Simulation summary

[HSE06 on r2SCAN geometries] a-InZnO (In:Zn = 2:1), In atom (bonded to 6 O; 2.62 Å from the defect) at an O vacancy (charge +2; the missing O was bonded to 4 In; nearest metals In at 2.1 Å, In at 2.3 Å, In at 2.5 Å, In at 2.6 Å and In at 3.3 Å) (remark: such values missed their lab check, which had only other elements; a learned potential made the glass): ¹¹⁵In nuclear quadrupole coupling constant (C_Q) = -223 MHz
[r2SCAN with semicore states] amorphous In-Zn oxide (In:Zn = 5:1), In atom (bonded to 6 O at 2.13 to 2.43 Å), defect-free, quenched sample 3 (remark: such values missed their lab check, which had only other elements; a learned potential made the glass): ¹¹⁵In nuclear quadrupole coupling constant (C_Q) = 193 MHz
[LAK on r2SCAN geometries] a-InZnO (In:Zn = 1:1), In atom (bonded to 6 O; 3.93 Å from the defect) at an O vacancy with one H 2.3 Å away (charge -1; as H on metal; the missing O was bonded to 1 In and 3 Zn; the metals nearest to the vacant site are In at 1.5 Å, Zn at 1.7 Å, Zn at 1.9 Å, Zn at 2.4 Å and Zn at 3.4 Å) (remark: such values missed their lab check, which had only other elements; a learned potential made the glass; it may ionize in a larger cell; metals trap two of the electrons, and in HSE06 such forms are almost never as stable as charge +1): ¹¹⁵In nuclear quadrupole coupling constant (C_Q) = 103 MHz
[LAK on r2SCAN geometries] In-Ga-Zn oxide (amorphous, 10:1:1 metal atomic ratio), In atom (bonded to 6 O; 3.91 Å from the defect) at an O vacancy with one H 2.1 Å away (charge -1; as H on metal; the missing O was bonded to 3 In and 1 Zn; the metals nearest to the vacant site are In at 1.6 Å, In at 1.8 Å, Zn at 2.4 Å, In at 2.8 Å and In at 3.5 Å) (remark: such values missed their lab check, which had only other elements; a learned potential made the glass; it may ionize in a larger cell; metals trap two of the electrons, and in HSE06 such forms are almost never as stable as charge +1): ¹¹⁵In nuclear quadrupole coupling constant (C_Q) = -309 MHz
[LAK on r2SCAN geometries] low-density a-InGaZnO4 model with ρ = 4.75 g·cm⁻³, In atom (bonded to 4 O; to 5 O without the defect; 2.48 Å from the defect) at an O vacancy (charge +2; the missing O was bonded to 1 In and 3 Zn; nearest metals Zn at 2.0 Å, Zn at 2.5 Å, In at 2.5 Å, Zn at 2.9 Å and Zn at 3.2 Å) (remark: such values missed their lab check, which had only other elements; a learned potential made the glass): ¹¹⁵In nuclear quadrupole coupling constant (C_Q) = 238 MHz
[r2SCAN] amorphous In-Ga oxide (In:Ga = 3:1), In atom (bonded to 6 O; 3.68 Å from the defect) at an O vacancy holding two H (charge +2; as one H on metal and a hydroxyl; the missing O was bonded to 3 In and 1 Ga; nearest metals Ga at 2.0 Å, In at 2.1 Å, In at 2.2 Å, In at 2.4 Å and In at 3.6 Å) (remark: such values missed their lab check, which had only other elements; a learned potential made the glass): ¹¹⁵In nuclear quadrupole coupling constant (C_Q) = 235 MHz, EFG asymmetry parameter η = 0.19
[r2SCAN] a-InZnO (In:Zn = 1:2), In atom (bonded to 4 O; to 5 O without the defect; 3.43 Å from the defect) at interstitial H (charge +1; as a hydroxyl; nearest metals Zn at 2.2 Å, In at 2.5 Å, In at 2.7 Å, Zn at 2.8 Å and Zn at 2.9 Å) (remark: such values missed their lab check, which had only other elements; a learned potential made the glass): ¹¹⁵In nuclear quadrupole coupling constant (C_Q) = 254 MHz, EFG asymmetry parameter η = 0.84
[LAK on r2SCAN geometries] a-InGaO (In:Ga = 2:1), In atom (bonded to 7 O; to 6 O without the defect; 3.96 Å from the defect) at an O vacancy (charge 0; the missing O was bonded to 2 In and 2 Ga; nearest metals In at 1.8 Å, Ga at 1.8 Å, In at 2.1 Å, Ga at 2.3 Å and Ga at 3.7 Å) (remark: such values missed their lab check, which had only other elements; a learned potential made the glass): ¹¹⁵In nuclear quadrupole coupling constant (C_Q) = -174 MHz